{"formula": "amorphous InGaZnO4 (cooled at 270 K/ps)", "case": "13 O atoms (those within 4 Å of the defect) at an O vacancy (charge 0; the missing O was bonded to 2 In and 1 Ga; nearest metals Ga at 1.7 Å, In at 2.0 Å, In at 2.5 Å, Zn at 2.9 Å and In at 3.0 Å)", "xc": "DFT-r2SCAN", "remark": "not checked against measurements; a learned potential made the glass", "site-averaged initial-state O 1s CLBE shift relative to the same sites without the defect [eV]": 0.05}